DFT results

With VASP (PBEsol with hybrid band edges), we obtain for 4H-SiC, doped with 10^18.85 cm⁻³ Al, grown at 1900 °C with anion share 1 a log10 of the p-type carrier density in 1/cm³ of 16.51, a common logarithm of the compensating charge per cubic centimetre of 14.98 and a supersaturation of the dopant of -0.836 eV.

With HSE06 defect energies with mass action, we obtain for WS2, doped with 10^20.7 cm⁻³ Nb, grown at 1100 °C with anion share 0.9 a log10 of the p-type carrier density in 1/cm³ of 20.70 and a supersaturation of the dopant of 0.00977 eV.